DFT results

We ran DFT (r2SCAN) on monoclinic PbSr<sub>2</sub>S<sub>3</sub> (#15) and found that its density is 4.839 g/cc, its mean NN distance is 3.004 angstrom, its lattice parameter along the a axis is 7.389 angstrom, its cell length b is 12.78 angstrom, its c is 7.381 angstrom and its ∠(a, c) of the conventional cell is 109.5 degrees.

When tetragonal Al<sub>2</sub>PtRh (#123) is calculated with DFT (r2SCAN), the density is 10.59 g/cc, the mean NN distance is 2.632 angstrom, the mean Rh–neighbor distance (8 nearest neighbors) is 2.632 angstrom and the mean Pt–neighbor distance (8 nearest neighbors) is 2.632 angstrom.

We ran DFT (r2SCAN) on rhombohedral In<sub>3</sub>MgSr<sub>4</sub> (#166) and found that its density is 4.396 g/cc, its mean NN distance is 3.491 angstrom, its lattice parameter along the a axis is 5.769 angstrom, its c is 28.28 angstrom and its mean Sr–neighbor distance (8 nearest neighbors) is 3.535 angstrom.

We ran DFT (r2SCAN) on monoclinic Sc2Ag2Ti2Se7S (Cm) and found that its density is 5.006 g/cc, its mean NN distance is 2.552 angstrom, its lattice parameter along the a axis is 13.45 angstrom, its cell length b is 7.577 angstrom, its c is 7.881 angstrom and its ∠(a, c) of the conventional cell is 125.4 degrees.